Simulation summary

Ni6MoSi6 in P6/mmm, +2.4% biaxial strain in the (0001) plane / PBE / unit cell dimension a 4.994 angstrom / unit-cell parameter c 7.434 angstrom / ρ 6.377 g/cm^3 / average nearest-neighbor distance 2.374 angstrom / shortest bond length from Ni to its first coordination sphere 2.352 angstrom / distance from nickel to the furthest atom in its first coordination sphere 2.580 angstrom
cubic CsTlCl3 in Fm-3m, [110] axis strained uniaxially by +2% / LDA / total energy per atom referenced to zero strain 0.512 meV per atom / uniaxial stress (tension positive) 0.255 GPa
cubic La2FeAlO6 in Fm-3m / MACE-MPA-0 (machine-learned potential) / aggregate compressional wave velocity VP 6.684 km/s / polycrystalline transverse sound velocity 3.865 km/s / Debye temperature ΘD from the average sound velocity 563.9 K
tetragonal AlIn2GaAs4 in P-42m, [001] axis strained uniaxially by +0.8% / r2SCAN (remark: without LO-TO splitting) / highest phonon wavenumber at q = 0 (without LO–TO splitting) 338 cm^-1